{"formula": "W on the Si site near the interface of SiO2 on Si3N4", "case": "site with 1 N and 3 O neighbors in amorphous SiO2, 1.2 Å away from interface 2", "xc": "DFT-r2SCAN", "remark": "one site in one model; one charge is only metastable; the same calculation in HSE06 missed its lab check", "(+2/+1) charge transition level above the a-Si3N4 VBM [eV]": -1.05}